According to r²SCAN with the coupling to phonons, La<sub>7</sub>Rh<sub>5</sub> in C2/m, #12 has a Sommerfeld constant from r2SCAN with any spin-orbit coupling correction included of 26.52 mJ/(mol K²). At the Eliashberg theory (on r²SCAN's linear response, with PBEsol's spin-orbit correction) level, Hf<sub>4</sub>CN<sub>3</sub> in R-3m, #166 shows a Sommerfeld constant from r2SCAN with any spin-orbit coupling correction included of 8.06 mJ/(mol K²), an anisotropic Eliashberg T<sub>c</sub> (r2SCAN, with any spin-orbit correction) of 7.1 K, an electron-phonon coupling strength of 0.69, a superconducting transition temperature from isotropic Eliashberg theory of 6.5 K, a r2SCAN Fermi-surface spread of the superconducting gap Δ<sub>k</sub>, including any spin-orbit correction of 51 % and a clean-limit λ<sub>L</sub> (r2SCAN, SOC-corrected where applicable) of 35 nm. At the r²SCAN with the coupling to phonons level, PdAsSe in P2<sub>1</sub>3, #198 shows a Sommerfeld constant from r2SCAN with any spin-orbit coupling correction included of 6.82 mJ/(mol K²). According to Eliashberg theory (on r²SCAN's linear response, with PBEsol's spin-orbit correction), Ba2Tl in I4/mmm has a Sommerfeld constant from r2SCAN with any spin-orbit coupling correction included of 6.90 mJ/(mol K²), an anisotropic Eliashberg T<sub>c</sub> (r2SCAN, with any spin-orbit correction) of 0.2 K, a λ<sub>ep</sub> (r2SCAN, with any SOC correction) of 0.42, a T<sub>c</sub> (iso. Eliashberg, r2SCAN, incl. any SOC correction) of 0.1 K, a clean-limit λ<sub>L</sub> (r2SCAN, SOC-corrected where applicable) of 82 nm and a clean-limit coherence length (r2SCAN, with any SOC correction) of 3597 nm. At the r²SCAN with the coupling to phonons level, Ca3MgAl8 in R3m shows a Sommerfeld constant from r2SCAN with any spin-orbit coupling correction included of 16.59 mJ/(mol K²). At the r²SCAN with the coupling to phonons level, Sc<sub>3</sub>Se<sub>2</sub>S<sub>2</sub> in C2/m, #12 shows a Sommerfeld constant from r2SCAN with any spin-orbit coupling correction included of 5.81 mJ/(mol K²). According to r²SCAN with the coupling to phonons, NaZnGa in Imm2, #44 has a Sommerfeld constant from r2SCAN with any spin-orbit coupling correction included of 2.56 mJ/(mol K²). According to r²SCAN with the coupling to phonons, ScNiH<sub>4</sub> in Cmc2<sub>1</sub>, #36 has a Sommerfeld constant from r2SCAN with any spin-orbit coupling correction included of 3.24 mJ/(mol K²). According to r²SCAN with the coupling to phonons, Pd<sub>3</sub>CdH in Pm-3m, #221 has a Sommerfeld constant from r2SCAN with any spin-orbit coupling correction included of 10.72 mJ/(mol K²). According to r²SCAN with the coupling to phonons, Sc<sub>2</sub>RuSi<sub>2</sub> in C2/m, #12 has a Sommerfeld constant from r2SCAN with any spin-orbit coupling correction included of 10.31 mJ/(mol K²). At the Eliashberg theory (on r²SCAN's linear response, with PBEsol's spin-orbit correction) level, PdPt<sub>2</sub>Sb<sub>2</sub> in R-3m, #166 shows a Sommerfeld constant from r2SCAN with any spin-orbit coupling correction included of 6.49 mJ/(mol K²), an anisotropic Eliashberg T<sub>c</sub> (r2SCAN, with any spin-orbit correction) of 0.6 K, an electron-phonon coupling strength of 0.50, a superconducting transition temperature from isotropic Eliashberg theory of 0.6 K, a clean-limit λ<sub>L</sub> (r2SCAN, SOC-corrected where applicable) of 38 nm and a clean-limit coherence length (r2SCAN, with any SOC correction) of 1430 nm. At the r²SCAN with the coupling to phonons level, O-Ti<sub>2</sub>NbAl shows a Sommerfeld constant from r2SCAN with any spin-orbit coupling correction included of 9.22 mJ/(mol K²). According to Eliashberg theory (on r²SCAN's linear response, with PBEsol's spin-orbit correction), Zr<sub>3</sub>SnC in Cmcm, #63 has a Sommerfeld constant from r2SCAN with any spin-orbit coupling correction included of 7.27 mJ/(mol K²), an anisotropic Eliashberg T<sub>c</sub> (r2SCAN, with any spin-orbit correction) of 0.0 K, an electron-phonon coupling strength of 0.34, a superconducting transition temperature from isotropic Eliashberg theory of 0.0 K, a λ<sub>ep</sub>⟨(ħω)²⟩ in r²SCAN, including any correction for spin–orbit coupling of 258 meV² and a logarithmic average phonon frequency ω<sub>log</sub> in r2SCAN, including any spin-orbit correction of 19.3 meV. According to r²SCAN with the coupling to phonons, Nb2Ge in I4/mcm (spin-orbit: if heavy) has a Sommerfeld constant from r2SCAN with any spin-orbit coupling correction included of 8.14 mJ/(mol K²). At the r²SCAN with the coupling to phonons level, Y<sub>8</sub>InSe<sub>4</sub> in I4/m, #87 shows a Sommerfeld constant from r2SCAN with any spin-orbit coupling correction included of 19.60 mJ/(mol K²). According to Eliashberg theory (on r²SCAN's linear response, with PBEsol's spin-orbit correction), HfTiN<sub>2</sub> in P4/mmm, #123 has a Sommerfeld constant from r2SCAN with any spin-orbit coupling correction included of 7.71 mJ/(mol K²), an anisotropic Eliashberg T<sub>c</sub> (r2SCAN, with any spin-orbit correction) of 17.7 K, an electron-phonon coupling strength of 1.03, a superconducting transition temperature from isotropic Eliashberg theory of 15.9 K, a r2SCAN Fermi-surface spread of the superconducting gap Δ<sub>k</sub>, including any spin-orbit correction of 65 % and an intrinsic London penetration depth of 36 nm.